Crystal  Symmetry  System  Method  Surface energy γ [J m⁻²]
Ca5Ag2Ga  I4/mcm  (001) surface, ending in half a plane of Ga over 2 Ca  r²SCAN  0.67